PBE+U gives Li9Gd4Nd7Pd4 (Cmmm) a lattice constant a of 14.90 Å, a b-axis lattice constant of 22.18 Å and a c of 3.765 Å. PBE+D3(BJ) gives Ta2SiS2 (R-3m) ((0001) plane strained biaxially by -1.5%) a lattice constant a of 3.451 Å, a c of 26.00 Å, a density of 8.437 g/cm³, a mean NN distance of 2.492 Å, a shortest Ta–X distance (X in the first shell) of 2.487 Å and a longest center-to-vertex distance in the Ta coordination polyhedron of 2.499 Å.